{"compound": "diamond cubic Si", "space_group": "Fd-3m", "system": "interstitial Y, charge 0, spin 3/2, about Td symmetry, nucleus: Si with 4 Si at 2.30 to 2.50 Å and 1 Y at 2.57 Å, 2.57 Å from the atom with the most spin, mean of 4 alike", "method": "HSE06 hybrid DFT", "remark": "the ground state is unsure; probably depends on the cell's size; the isotropic part lacks core polarization", "Si-29 contact hyperfine constant [MHz]": -25.5, "A_dip(²⁹Si) (A∥ = A_iso + 2A_dip) [MHz]": -1.14}
{"compound": "4H-silicon carbide", "space_group": "P6_3mc", "system": "C–F complex (C_i–F_i), 4H polytype, charge -2, spin 1/2, about Cs symmetry, nucleus: Si with 4 C at 1.84 to 1.89 Å, 4.39 Å from the atom with the most spin, mean of 2 alike", "method": "HSE06 hybrid DFT", "remark": "the isotropic part lacks core polarization", "Si-29 contact hyperfine constant [MHz]": -23.6, "A_dip(²⁹Si) (A∥ = A_iso + 2A_dip) [MHz]": -2.07}
{"compound": "alpha-quartz silica", "system": "Ga–N complex (Ga_Si–N_O), charge -1, spin 1/2, about C1 symmetry, nucleus: Si with 3 O at 1.62 to 1.63 Å and 1 N at 1.69 Å, 1.69 Å from the atom with the most spin", "method": "r2SCAN on HSE06 geometries", "remark": "the isotropic part lacks core polarization", "Si-29 contact hyperfine constant [MHz]": 45.6, "A_dip(²⁹Si) (A∥ = A_iso + 2A_dip) [MHz]": 1.27}
{"compound": "beta-silicon nitride", "space_group": "P6_3/m", "system": "Sb at the N position (Sb_N), charge -1, spin 1/2, on the N site with 3 Si at a mean 1.74 Å, about Cs symmetry, nucleus: Si with 3 N at 1.76 to 1.83 Å and 1 Sb at 2.36 Å, with the most spin", "method": "r2SCAN on HSE06 geometries", "remark": "this charge is never the stable one; the isotropic part lacks core polarization", "Si-29 contact hyperfine constant [MHz]": -468, "A_dip(²⁹Si) (A∥ = A_iso + 2A_dip) [MHz]": -31.2}